Simulation summary

| formula | space group | case | functional | remark | total net spin on copper atoms [electrons] | total net spin on oxygen atoms [electrons] | total net spin on sulfur atoms [electrons] | total net spin on silicon atoms [electrons] |
|---|---|---|---|---|---|---|---|---|
| quartz (silica) | P3₂21, no. 154 | S_O-Cuᵢ complex, q = 0, S = 1/2, approximately C1 symmetry | r2SCAN on HSE06 geometries | this charge is never the stable one | 0.32 | 0.24 | 0.23 | 0.20 |